DFT results

the orthorhombic ZrMoSi (010) surface (space group #62) (3.5 Å film) was studied in vdW-DF-C09, where its electron work function equals 3.53 eV.

A sheet of ZrTe2 (space group R-3m) (4 layers) was studied in r2SCAN+D3(BJ)-ATM+SOC (remark: doubtful), where its electron work function equals 4.93 eV.

Within rMS-RPBEl, the tetragonal Fe2PdNi (100) surface (space group #139) (9.0 Å film) is found to have an electron work function of 4.36 eV.

the hexagonal TiAgIn (11-20) surface (space group #194) (9.3 Å film) was studied in DFT (LDA), where its electron work function equals 4.72 eV.

The (010) surface of TiMo (space group Pmmn) (7.9 Å film) was studied in WC, where its electron work function equals 2.96 eV.

Within DFT-PBEsol, the hexagonal Sc3IrGa2Al3 (10-10) surface (space group #189) (17.2 Å film) is found to have an electron work function of 3.66 eV.

Within DFT-r2SCAN, the Heusler ScNi2Ga (110) surface (6.3 Å film) is found to have an electron work function of 4.05 eV.

The (010) surface of Ca3Pt4Si2 (space group C2/m) (6.4 Å film) was studied in DFT-PBEsol, where its electron work function equals 3.42 eV.

Within r2SCAN+D3(BJ)-ATM, the tetragonal YCu4 (001) surface (space group #139) (4.4 Å film) is found to have an electron work function of 3.25 eV.

Within DFT-HSE06, the tetragonal MgAuZn2 (100) surface (space group #119) (12.2 Å film) is found to have an electron work function of 4.12 eV.

A (001) film of HfSi (about 8 Å thick, with Pt for the outermost Hf) was studied in DFT-r2SCAN, where its electron work function equals 4.91 eV.

Within HISS, the rhombohedral Mn3Fe2Co2 (11-20) surface (space group #166) (4.8 Å film) (remark: doubtful) is found to have an electron work function of 4.32 eV.

Within BLYP, the tetragonal YCuBi2 (100) surface (space group #129) (6.7 Å film) is found to have an electron work function of 3.59 eV.

Within DFT-PBEsol, the orthorhombic Cs2Ni3Te4 (110) surface (space group #69) (5.7 Å film) is found to have an electron work function of 2.87 eV.

The (010) surface of Ba2SrAg (space group Pnma) (11.1 Å film) was studied in DFT-PBEsol, where its electron work function equals 2.33 eV.

Within TM, a (110) surface slab of FePd2Zn (about 8 Å thick, with In for the outermost Zn) is found to have an electron work function of 4.48 eV.

the tetragonal Ti2Ga5 (100) surface (space group #127) (4.5 Å film) was studied in r2SCAN+SOC, where its electron work function equals 3.87 eV.

A sheet of VSn2S6 (space group R-3) (2 layers) was studied in DFT-r2SCAN, where its electron work function equals 6.17 eV.

Within DFT-r2SCAN, the (11-20) surface of SrNiCuSi (space group P-6m2) (8.1 Å film) is found to have an electron work function of 3.35 eV.

A nanosheet of Ag2MoBr6 was studied in DFT-PBEsol, where its electron work function equals 5.78 eV.

the tetragonal Nb2RhCo2 (100) surface (space group #127) (13.5 Å film) was studied in DFT-PBEsol, where its electron work function equals 4.15 eV.

the monoclinic Mg3PdIn (110) surface (space group #12) (8.3 Å film) was studied in SCAN+rVV10, where its electron work function equals 3.79 eV.

Within HSEsol, the rhombohedral RuCuZn2 (10-10) surface (space group #166) (7.7 Å film) is found to have an electron work function of 4.45 eV.

the tetragonal Ti4CuGa5 (110) surface (space group #83) (8.8 Å film) was studied in r2SCAN+SOC, where its electron work function equals 3.56 eV.

Within DFT-r2SCAN, the orthorhombic Pd4Sn (100) surface (space group #43) (7.2 Å film) (remark: doubtful: the cells may differ in a second way, such as a distortion that only some of them made, so their differences needn't come from the stated change) is found to have an electron work function of 4.84 eV.

Within DFT-r2SCAN, the (100) surface of TaNb2Ru5 (space group Pbam) (5.4 Å film) is found to have an electron work function of 4.17 eV.

Within HISS, the tetragonal Ru4RhAl5 (110) surface (space group #83) (9.4 Å film) is found to have an electron work function of 4.16 eV.

Within DFT-PBEsol, the tetragonal BaPt2As2 (100) surface (space group #139) (6.7 Å film) is found to have an electron work function of 3.91 eV.

Within HISS, the cubic MoCoGa (110) surface (space group #216) (5.9 Å film) is found to have an electron work function of 4.19 eV.

Within DFT-PBEsol, the tetragonal U2Co2In (100) surface (space group #127) (11.0 Å film) is found to have an electron work function of 3.35 eV.

Within DFT-r2SCAN, the tetragonal MgLaIrGe2 (100) surface (space group #119) (6.2 Å film) is found to have an electron work function of 3.62 eV.

Within DFT-PBEsol, a (10-11) film of MgAg3Ga3 (about 13 Å thick (on the ordered crystal's own axes), with Cu for the outermost Ag) is found to have an electron work function of 4.33 eV.